Calculated properties

Calculations on W substituting for Si at the (131) twin boundary in C54 TiSi2 (2.74 solute atoms per nm², with a the shortest axis and c the longest) with DFT (r2SCAN) yield a minimum W-Si distance of 2.47 Å, a minimum W-Ti distance of 2.76 Å, a q$_{Bader}$(W solute) of -0.07 e and an increase in normal expansion over the pure, solute-free grain boundary of 0.13 Å.